Simulation summary

- TiZr2Cu3N6 [C2/m]: HSE06 formation enthalpy -0.44 eV atom⁻¹
- AuCa2B [R3m]: PBEsol formation enthalpy -0.15 eV atom⁻¹
- W2GaC [R3m], +1.2% biaxial strain in the (0001) plane: HSE06 calculated band gap 0.00 eV
- Ca2RhAgN [P4/mmm]: HSE06 wavenumber of the lowest-lying optical phonon at the Brillouin zone centre (negative if imaginary) 44.68 1/cm